Computed values

We ran AM05 on a neutral interstitial Ar atom in CaGe2Ir2 (space group I4/mmm) (25-atom simulation cell) and found that its average DOS within approximately ±0.4 eV of the Fermi level is 0.297 states/eV per atom. When a neutral Ta vacancy in Ge2HfTaV2 (space group P4mm) (24-atom simulation cell) is calculated with v2-sregTM, the average DOS within approximately ±0.4 eV of the Fermi level is 0.545 states/eV per atom. We ran HISS on a Hf-for-Ti substitution (site 2 of 2) in Ni3Ti-type Pt3Ti (1 out of 8) and found that its average DOS within approximately ±0.4 eV of the Fermi level is 0.201 states/eV per atom. When a C-for-S substitution in S4SnY5 (space group I4/m) (1 out of 12) is calculated with optB88-vdW, the average DOS within approximately ±0.4 eV of the Fermi level is 0.338 states/eV per atom. We ran PBEsol on a neutral Ti vacancy (next to 2 C and 4 N) in CrTiCN (space group P-1) (32-atom cell) (remark: doubtful: the cells may be in different spin or electronic states, so their differences needn't come from the stated change) and found that its average DOS within approximately ±0.4 eV of the Fermi level is 0.473 states/eV per atom, its spin polarisation of the electronic states near the Fermi level is -12.03 %, its net spin magnetization integrated over the cell is 0.300 Bohr magnetons and its maximum local spin moment is 1.495 Bohr magnetons. We ran PBEsol on an In-for-Mn substitution in Heusler Fe2MnSi (1 out of 8) and found that its average DOS within approximately ±0.4 eV of the Fermi level is 0.749 states/eV per atom, its spin polarisation of the electronic states near the Fermi level is 74.93 %, its net spin magnetization integrated over the cell is 20 Bohr magnetons and its maximum local spin moment is 2.544 Bohr magnetons. When Sc substituting for Ti in TiMo3 (space group Fm-3m) (1 in 8) is calculated with LDA, the average DOS within approximately ±0.4 eV of the Fermi level is 0.840 states/eV per atom. When a Mo-for-Au substitution in A15 AuV3 (1 out of 8) is calculated with MS1, the average DOS within approximately ±0.4 eV of the Fermi level is 1.192 states/eV per atom.